With RPBE on rescaled PBEsol geometries, we obtain for a large monolayer island on the (111) surface of Ni [Fm-3m] (unreconstructed, Wulff shape at 0 K from the A step (close-packed, with a square microfacet), the B step (close-packed, with a triangular microfacet) and the open step along [11-2]) (remark: the same calculation in r2SCAN+rVV10 missed its lab check) a maximum-to-minimum width ratio of the island of 1.15, an A-step share of the island perimeter of 43 %, a fraction of the island perimeter occupied by B steps of 57 % and a relative contribution of open step edges parallel to [11-2] to the island's boundary length of 0.0 %.